r2SCAN+U run on Rb3CeF6 (Fm-3m, cubic) finished: average Rb Bader charge = 0.92 e, average Ce Bader charge = 2.27 e, average F Bader charge = -0.84 e
r²SCAN run on KBaAu2H6 (C2/c) finished: N(E_F) = 0.25 per eV per atom
r2SCAN shifted to the HSE06 gap run on RbAgCO3 (Ibca) finished: photon energy hν at the 1 per micron onset of direct absorption = 4.80 eV, computed optical absorption onset relative to E_g = 0.92 eV, photon energy hν at the 10 per micron onset of direct absorption = 4.97 eV, absorption coefficient at 589 nm from direct transitions = 0.00 per μm, ideal solar cell efficiency for a 0.5 μm thick absorber with direct absorption only = 0.0 %
r²SCAN run on Mg3RhPt2In3 (P-62m, hexagonal) finished: ρλ product along the least favorable axis = 17.9 ×10⁻¹⁶ Ω m²
r2SCAN+rVV10 run on TmAgP2Se6 (P-31c, trigonal) finished: m*_DOS (electrons) = 4.0 m_e, effective density of states for electrons at T = 300 K = 2e+20 cm^-3, energy of the next conduction band above the lowest one = 0.00 eV, hole effective mass = 1.7 m_e, valence band DOS mass = 5.0 m_e, valence band effective density of states N_v at 300 K = 2.8e+20 cm^-3
r²SCAN run on HfPdIn2 (P4/mmm, tetragonal) finished: cell volume per atom = 19 Å³/atom
GW (G0W0@r2SCAN) run on Mg3CdS4 (P-43m, cubic) finished: computed band gap = 4.5 eV
r2SCAN+U run on CrTa3(PO4)6 (R3) finished: magnetic moment per atom = 0.1 μB per atom
r²SCAN run on Hf6NiGe2 (P-62m, hexagonal) finished: lightness in the CIE L*a*b* color space = 77, CIELAB a* = 4, colour coordinate b* = 1, CIE 1976 a,b chroma = 4
r2SCAN+rVV10 run on CrVS4 (C2, monoclinic) finished: Cr 3d orbital occupancy per atom = 4.8, DOS-weighted average of E − E_VBM over occupied Cr 3d states = -2.48 eV, V 3d orbital occupancy per atom = 3.7, DOS-weighted average of E − E_VBM over occupied V 3d states = -3.18 eV, S 3p orbital occupancy per atom = 4.5, DOS-weighted average of E − E_VBM over occupied S 3p states = -3.17 eV
r2SCAN+rVV10 run on CsK2Na3Br6 (C2/m, monoclinic) finished: E(VB) − E(VB−1) = 0.00 eV
r²SCAN run on Ag2ScGaS4 (I-4, tetragonal) finished: hull distance = 74 meV atom⁻¹, cohesive energy = 4.01 eV per atom, mass density = 4.16 g/cm3